amorphous-phase SiO2, one Xe atom, bottleneck geometry for a single cell: centre to nearest atom of the empty glass 2.21 Å, ring composition 9 Si and 9 O, shortest guest–glass separation Xe···O 2.81 Å
functional: transition-state theory on r2SCAN+rVV10
remark: not checked against measurements; a learned potential made the glass; uncertain by an order of magnitude or more; a real film may be far more permeable
log10 of the permeability in mol/(m s Pa) (that cell's, dilute gas, 25 °C): -55.3
log10 of the permeability in mol/(m s Pa) (that cell's, dilute gas, 200 °C): -40.2
log10 of the permeability in mol/(m s Pa) (that cell's, dilute gas, 400 °C): -32.6
log10 of the permeability in mol/(m s Pa) (that cell's, dilute gas, 900 °C): -24.8